compound	space group	system	functional	remark	result
In3GaTe2Se2	Pm	sheet, 2 layers	HSE06+D3	doubtful	ionization potential 5.80 eV
La2Cu2O5	C2/m	-	SevenNet-0 (machine-learned potential)	-	isotropic shear modulus μ (Hill approximation) 43.80 GPa; Hill-averaged Young's modulus 115.5 GPa; Poisson's ratio (Voigt–Reuss–Hill average) 0.318; longitudinal sound velocity vl (polycrystalline) 5.117 km/s; polycrystalline shear wave velocity 2.642 km/s; elastic Debye temperature θD 363.2 K
orthorhombic Ga₂In₅Sb₇	F222, #22	-	DFT-PBEsol	-	E_form 0.00 eV/atom
orthorhombic Au₂Pd₃NiTa₂	C222, #21	-	DFT-r2SCAN	-	theoretical density 15.35 g/cm3; average nearest-neighbor distance 2.755 Å; lattice constant a 5.565 Å; unit-cell parameter b 7.909 Å; c-axis length 5.575 Å; average bond length from Pd to its 12 closest atoms 2.792 Å
monoclinic Al₄Ga₄N₅As₃	Cm, #8	Ga_As⁰ (next to 4 Ga), 32-site supercell	DFT-PBEsol	-	mean outward relaxation of the nearest neighbours around the defect -0.195 Å; displacement d_max of the most displaced host atom 0.789 Å
rhombohedral CaKBr₃	R3̄, #148	Br_Ca⁰, supercell size: 30 atoms, reference: pure elements	DFT-PBEsol	-	formation energy E_f 7.92 eV
rhombohedral BiSnIn₂Au₂	R3m, #160	In_Au⁰ (next to 1 Bi, 6 In and 1 Sn), 24-site supercell	DFT-r2SCAN	-	near-Fermi-level density of states (DOS, window half-width ≈ 0.4 eV) 0.395 states/eV per atom
orthorhombic AlKRbF₅	Pmmm, #47	Tl_K, 1-in-4 replacement	PBEsol+D3(BJ)	doubtful: it includes the strain energy of another functional's geometry	substitution energy 2.80 eV